Formula & System & Theory & Distance between Pb and its 4 nearest P neighbours [Å] & Pb–P bond-stretching force constant (4 nearest P neighbours) [eV/Å²] \\
\hline
indium monophosphide & Pb substitutional on In, q = +1 & HSE & 2.61 & 5.7 \\